Simulation summary

ωB97M-V/SMD//B3LYP-D4 with no outer waters predicts that aqueous [Pb(CH2N5)2(H2O)3] (roughly square pyramidal, singlet, ligand bound by 2 ring N; ligand, in any protonation state: 5-aminotetrazolate) has a lowest Wiberg bond order from Pb to the ligand's ring N of 0.35, a highest Wiberg bond order from Pb to the ligand's ring N of 0.41, a lowest Wiberg bond order from Pb to water of 0.13 and a highest Wiberg bond order from Pb to water of 0.21.